crystal, symmetry, method, result
C₉H₂₄Al₂N₂, "P2/c, no. 13", r²SCAN+rVV10, effective electron mass in the b direction 0.70 m₀; electron effective mass along a direction 15° from [100] 0.71 m₀; electron effective mass me* at 15° from the (001) normal 0.99 m₀
CuInSb2S5, Cmc21, r2SCAN, effective mass of electrons along the crystallographic a axis 0.16 m₀; effective electron mass in the b direction 0.48 m₀; electron effective mass along c 0.63 m₀
WCoMg₂O₆, "R3, no. 146", r²SCAN+U, in-plane electron effective mass m*ab 2.0 m₀; electron effective mass along c 6.3 m₀
C₁₇H₁₅N₃, "P-1, no. 2", r²SCAN+rVV10, effective electron mass at 10° to the [110] direction 2.7 m₀; electron effective mass me* at 10° from the (001) normal 2.9 m₀; effective electron mass at 5° to the [1−10] direction 14 m₀
TiSrRbCl₆, "Cc, no. 9", r²SCAN+U+rVV10, effective mass of electrons along the crystallographic a axis 5.8 m₀; effective electron mass in the b direction 32 m₀
PbInO₅As, "C2/c, no. 15", r2SCAN, electron effective mass along a direction 10° from [100] 0.81 m₀; electron effective mass me* at 10° from the (001) normal 1.4 m₀; effective electron mass in the b direction 1.8 m₀
ordered Cs₀.₅K₀.₅EuI₃, "Amm2, no. 38", r²SCAN+rVV10, effective mass of electrons along the crystallographic a axis 0.41 m₀; effective electron mass in the b direction 0.48 m₀; electron effective mass along c 2.2 m₀
SrWON2, P1, r2SCAN, effective electron mass at 23° to the [111] direction 0.32 m₀; effective electron mass at 23° to the [1−1−1] direction 0.60 m₀; effective electron mass at 24° to the b* axis 13 m₀
HgTlRbCl₄, "P2₁/m, no. 11", r²SCAN+rVV10, electron effective mass in a direction tilted 2 degrees from the c axis 0.76 m₀; effective electron mass in the b direction 1.6 m₀; conduction-band effective mass 2° off the bc-plane normal 3.8 m₀
NiMgF₅, "P2₁/c, no. 14", r²SCAN+U, electron effective mass along a direction 3° from [100] 5.5 m₀; effective electron mass in the b direction 14 m₀
Np₂LaBa₃O₉, "Cm, no. 8", r2SCAN, effective electron mass in the b direction 23 m₀
InCuGeS₄, "I-4, no. 82", r2SCAN, in-plane electron effective mass m*ab 0.23 m₀; electron effective mass along c 0.31 m₀
IrS₂Br, "R-3m, no. 166", r2SCAN, in-plane electron effective mass m*ab 0.86 m₀; electron effective mass along c 0.35 m₀
C₆H₃ClN₂O₄, "P2₁2₁2₁, no. 19", r²SCAN+rVV10, electron effective mass along c 2.9 m₀; effective mass of electrons along the crystallographic a axis 4.6 m₀
MgNa₂P₂O₇, "R32, no. 155", r2SCAN, in-plane electron effective mass m*ab 0.58 m₀; electron effective mass along c 0.59 m₀
rhombohedral TaAgO₃, "R3c, no. 161", r2SCAN, in-plane electron effective mass m*ab 0.53 m₀; electron effective mass along c 0.48 m₀
SrS₃, "P-42₁m, no. 113", r2SCAN, in-plane electron effective mass m*ab 0.65 m₀; electron effective mass along c 3.5 m₀
C12H16Cl4N2O6Pt, P-1, r²SCAN+rVV10, effective electron mass at 3° to the [01−1] direction 2.0 m₀; effective electron mass at 19° to the [1−1−1] direction 2.4 m₀; effective electron mass at 18° to the [111] direction 5.7 m₀
Ti₂Ba₃O₇, "I4/mmm, no. 139", r2SCAN, in-plane electron effective mass m*ab 0.48 m₀
Zn₂CdRb₂Se₄, "C2/m, no. 12", r²SCAN+rVV10, effective electron mass in the b direction 0.20 m₀; electron effective mass in a direction tilted 22 degrees from the c axis 0.21 m₀; effective electron mass at 12° to the [101] direction 0.23 m₀
C₁₂H₁₀CuN₆O₃, "P-1, no. 2", r²SCAN+rVV10, electron effective mass in a direction tilted 10 degrees from the c axis 21 m₀
NaPbO₅As, "C2/c, no. 15", r2SCAN, electron effective mass in a direction tilted 5 degrees from the c axis 0.42 m₀; effective electron mass in the b direction 0.48 m₀; conduction-band effective mass 5° off the bc-plane normal 0.51 m₀
AgAlSnSe4, Imma, r2SCAN, effective mass of electrons along the crystallographic a axis 0.11 m₀; electron effective mass along c 0.11 m₀; effective electron mass in the b direction 0.23 m₀
PON, "Cc, no. 9", r2SCAN, conduction-band effective mass 15° off the bc-plane normal 0.70 m₀; electron effective mass in a direction tilted 15 degrees from the c axis 1.3 m₀; effective electron mass in the b direction 1.7 m₀